Calculated properties

With DFT (LDA), we obtain for Cu₂SnTe₃ [Imm2, no. 44] (remark: without LO-TO splitting) an ω_max(Γ) of 193 cm⁻¹.
Calculations on Co2AlSi [P4/mmm] with DFT-HSE06 yield a heat of formation of -0.5 eV per atom.
With DFT-HSE06, we obtain for SrCu2SiS4 [I-42m] (remark: doubtful: it includes the strain energy of another functional's geometry) a heat of formation of -1.0 eV per atom.
Calculations on Rb₂HgBr₃Cl [Cm, no. 8] (cell parameters taken from K₂HgBr₃Cl) with DFT-HSE06 yield a theoretical minimum direct band gap of 3.629 eV.
Calculations on TaW₃Mo₄ [Pmm2, no. 25] with DFT-r2SCAN yield a theoretical band gap Eg of 0.0 eV.
Calculations on CoNi₂Ga [P4/mmm, no. 123] (cell parameters taken from PtNi₂Ga) with HSEsol yield a theoretical band gap Eg of 0.0 eV.
Calculations on WNbAl₁₀ [P312, no. 149] with HISS yield an average volume per atom of 15 Å³/atom.
With B1WC, we obtain for ordered Mg₀.₆Zn₀.₄S₀.₂Te₀.₈ [Cm, no. 8] (cell parameters taken from Cd₃Zn₂STe₄) a theoretical band gap Eg of 2.4 eV.
Calculations on NiRh₅ [P6̄m2, no. 187] with DFT-HSE06 yield a theoretical band gap Eg of 0.0 eV.
With DFT-HSE06, we obtain for SnCuS2 [Pmna] (remark: doubtful: it includes the strain energy of another functional's geometry) a heat of formation of 0.0 eV per atom.
Calculations on In2C3N6 [C2/m] (-3% uniaxial strain along [100]) with evGW0@PBEsol yield a theoretical band gap Eg of 3.1 eV.
With DFT-PBEsol, we obtain for Ca2SiSe5 [Cm] a density of 4.101 g/cc, a mean nearest-neighbour distance of 2.451 Å, a lattice constant a of 8.086 Å, a unit-cell edge length b of 9.896 Å, a c of 5.462 Å and a β (conventional cell) of 111.2 deg.
With MS1, we obtain for Fr₂NbOF₅ [I4mm, no. 107] (remark: doubtful: it includes the strain energy of another functional's geometry) a heat of formation of -3.0 eV per atom.
Calculations on ordered Sn₀.₇₅Ge₀.₂₅S₀.₅Se₁.₅ [P3m1, no. 156] (+1.2% [11̄00] uniaxial strain) with SevenNet-0+D3(BJ) (machine-learned potential) (remark: without LO-TO splitting) yield an ω_max(Γ) of 275 cm⁻¹.
Calculations on ordered SnS₀.₂Se₀.₆Te₀.₂ [R3m, no. 160] with DFT-r2SCAN (remark: without LO-TO splitting) yield an ω_max(Γ) of 205 cm⁻¹.
Calculations on TaMoSe₃Te [P3m1, no. 156] with vdW-DF2 yield an average volume per atom of 26 Å³/atom.